Formula & Symmetry & System & Method & Result \\
\hline
(010)-oriented Ga$_{2}$AlN$_{3}$ surface & Imm2 & terminated by GaN over AlN, from the bulk band edges & HSE & E$_{vac}$ − E$_{CBM}$ 2.90 eV \\
calcium carbide (CaC$_{2}$) & I4/mmm & neutral vacancy on the carbon sublattice, under carbon-rich conditions & r²SCAN & formation energy E$_{f}$ 2.94 eV \\
ordered Hf$_{0.5}$Zr$_{0.5}$O$_{2}$ & Pc & vacancy–magnesium complex (V$_{\mathrm{O}}$–Mg$_{\mathrm{Hf}}$), ordered mixed crystal & PBE0 & E$_{bind}$ (energy released on pairing) for Mg$_{\mathrm{Hf}}$′′ + V$_{\mathrm{O}}^{••}$ ⇌ (Mg$_{\mathrm{Hf}}$–V$_{\mathrm{O}}$)$^{×}$ 1.48 eV; E$_{bind}$ (energy released on pairing) for Mg$_{\mathrm{Hf}}$′′ + V$_{\mathrm{O}}^{•}$ ⇌ (Mg$_{\mathrm{Hf}}$–V$_{\mathrm{O}}$)′ 0.79 eV; E$_{bind}$ (energy released on pairing) for Mg$_{\mathrm{Hf}}$′′ + V$_{\mathrm{O}}^{×}$ ⇌ (Mg$_{\mathrm{Hf}}$–V$_{\mathrm{O}}$)′′ 0.11 eV; E$_{bind}$ (energy released on pairing) for Mg$_{\mathrm{Hf}}$′′ + V$_{\mathrm{O}}$′′ ⇌ (Mg$_{\mathrm{Hf}}$–V$_{\mathrm{O}}$)′′′′ -0.47 eV \\
ZnBe$_{2}$S$_{3}$ & Fdd2 & antisite sulfur on the zinc sublattice, under the most favorable growth conditions for the defect & r²SCAN with HSE06 band edges & defect formation energy ΔH$_{D}$,q (q = +2, E$_{F}$ = E$_{V}$) 1.40 eV; defect formation energy ΔH$_{D}$,q (q = +1, E$_{F}$ = E$_{V}$) 1.70 eV; defect formation energy ΔH$_{D}$,q (q = 0, E$_{F}$ = E$_{V}$) 2.69 eV; defect formation energy ΔH$_{D}$,q (q = -1, E$_{F}$ = E$_{V}$) 5.01 eV; defect formation energy ΔH$_{D}$,q (q = -2, E$_{F}$ = E$_{V}$) 7.42 eV \\